First-principles data

Calculations on a SmCs3P2S8(101) slab (P2_1/c) (top layer Cs (out of CsS), then a half layer of S, S, S (out of CsS), CsS, 2 P (out of CsP2S), CsS (out of CsP2S), Sm, 2 S, Cs (out of CsS), 2 S, a half layer of S, S, S (out of CsS) and 2 S) with r²SCAN+rVV10 yield a surface energy of 0.24 J/m².

With r²SCAN, we obtain for a ZnAg2Sr5(001) slab (I4/mcm) (top layer a half layer of Zn, then 2 Sr) a surface energy of 0.46 J/m².

Calculations on GdPtGe (Pnma) with r²SCAN yield a sizes of spin moments (with spin-orbit coupling, Gd) of 7.03 μB.

With r²SCAN, we obtain for a Pd3NiSi4(100) slab (P2_1/m) (top layer Si, then Si and Ni2Pd2 and, on the other side, top layer Si, then Si and 4 Pd) a mean surface energy of 1.79 J/m² and a mean tensile surface stress averaged over directions of 1.8 N/m.

With r²SCAN with HSE06 band edges, we obtain for an indium-site vacancy (VIn) in TaInSr2O6 (C2/m) (remark: further charges may be stable) a transition level above valence band (+2/+1) of 1.22 eV, a transition level below conduction band (+2/+1) of 4.50 eV, a transition level above valence band (+1/-3) of 1.51 eV and a transition level below conduction band (+1/-3) of 4.21 eV.

With HSE, we obtain for CdICl (P21/m) a calculated layer band gap of 3.95 eV.

With DD-RSH-CAM, we obtain for hydrogen in an interstitial position (H(i)) in SrSiN2 (P2_1/c) a transition level above valence band (+1/-1) of 2.96 eV and a transition level below conduction band (+1/-1) of 1.88 eV.

With r²SCAN with HSE06 band edges, we obtain for O on N's site in Zn3WN4 (Pmn21) (site 2a at 0 0.83 0.15) a unpaired electrons (charge +1) of 0.00, a unpaired electrons (charge 0) of 1 and a unpaired electrons (charge -1) of 0.00.

With r²SCAN, we obtain for a neutral Mo vacancy in Ba2Mo3As3 (P-6m2) (site 3k at 0.58 0.42 0.5, Mo-rich) a unrelaxed formation energy of 3.10 eV and a change of net moment of 0.0 μB.

Calculations on a carbon–lithium defect pair (C(O)–Li(i)) in monoclinic gallia with HSE yield a transition level above valence band (+1/-1) of 3.32 eV and a transition level below conduction band (+1/-1) of 0.86 eV.

Calculations on Mg2SnBr6 (P-31m) with r²SCAN+rVV10 yield a nearest neighbours (Mg–Br) of 2.70 Å and a nearest neighbours (Sn–Br) of 2.96 Å.

Calculations on a TaZrBa2O6(111) slab (Fm-3m) (top layer a half layer of Zr, then BaO3) with r²SCAN yield a work function of 3.20 eV.